Formula & Space group & Case & Functional & Remark & Surface energy [J/m2] \\
\hline
Ca2Cu2Ga & Immm & (100) surface, 8.5 Å film & PBEsol & - & 0.98 \\
(100)-oriented AuLaO$_{3}$ surface & P2$_{1}$/m & 15.3 Å thick film & HSE06 & - & 0.60 \\
(100)-oriented Sn$_{3}$IrLa surface & I4mm & 11.9 Å thick film & optB88-vdW & doubtful: it includes the strain energy of another functional's geometry & 0.70 \\
Mn6CN2 & P-31m & (11-20) surface, 4.7 Å film & r2SCAN & doubtful & 1.84 \\
Nb2B3 & Cmcm & (001) surface, 9.3 Å film & HSE06 & doubtful: it includes the strain energy of another functional's geometry & 3.29 \\
CaIrP & I41md & (100) surface, 8.3 Å film & PBEsol & - & 1.23 \\
(11-20)-oriented LuFrS$_{2}$ surface & P6$_{3}$/mmc & 6.0 Å thick film & HSE06 & - & 0.55 \\
(101)-oriented SnGaMg$_{4}$ surface & P4/mmm & 15.2 Å thick film & r2SCAN & - & 0.61 \\
(100)-oriented NiPtFe surface & C2 & 8.5 Å thick film & HSE06 & doubtful: it includes the strain energy of another functional's geometry & 1.73 \\
(110)-oriented AuPt$_{2}$ surface & I4/mmm & 7.9 Å thick film & r²SCAN+SOC & doubtful: it includes the strain energy of another functional's geometry & 1.75 \\
(100)-oriented SnInRh$_{2}$ surface & I4/mmm & 6.5 Å thick film & PBEsol & - & 1.14 \\
Co3Pt4Cu & P4/mmm & (110) surface, 3.8 Å film & r2SCAN & - & 2.16 \\
(100)-oriented Pd$_{5}$V surface & Cmmm & 5.8 Å thick film & PBEsol & - & 2.09 \\
(010)-oriented InAuPt$_{2}$La$_{3}$Mg$_{2}$ surface & Amm2 & 13.2 Å thick film & PBEsol & - & 1.20 \\
MnFe3 & I4/mmm & (100) surface, 3.4 Å film & PET-OMat-S (machine-learned potential) & - & 2.43 \\
LaNiCu2 & P-1 & (110) surface, 12.1 Å film & HSEsol & doubtful: it includes the strain energy of another functional's geometry & 1.18 \\